Computed values

DFT-LDA gives CSn3 [R-3m] a density of states within about 0.2 eV of the Fermi level of 0.369 states/eV per atom. DFT (PBEsol) gives Ca2GaInN2 [P4mm] (at p = 3 GPa) a density of states within about 0.2 eV of the Fermi level of 0.137 states/eV per atom. SCAN gives L12 Rh3V (uniaxial ε_[001] = +2.4%, ε_⊥ = 0) a density of states within about 0.2 eV of the Fermi level of 0.542 states/eV per atom, a mean Fermi velocity of 5.064 10⁵ m/s, an energy relative to the unstrained cell of 9.595 meV/atom and a uniaxial stress, positive in tension of 10.33 GPa. DFT (PBEsol) gives CMoN2Ti2 [I4/mmm] a density of states within about 0.2 eV of the Fermi level of 0.430 states/eV per atom, a shear modulus (Hill average) of 186.3 GPa, a Young's modulus (Hill average) of 466.8 GPa, an elastic constant C11 of 580.3 GPa, an elastic constant C12 of 267.1 GPa and an elastic constant C13 of 129.2 GPa.